Simulation summary

r2SCAN run on TiAl3 (I4/mmm), I migration by the interstitial mechanism, at rest I takes a site of Al and pushes that atom out, at the highest saddle for diffusion within the (001) plane, I next to 5 Al and 3 Ti, host Al displaced off the lattice sites finished: q_Bader(I) = -1.82 e, V_Bader(I) = 28.5 Å3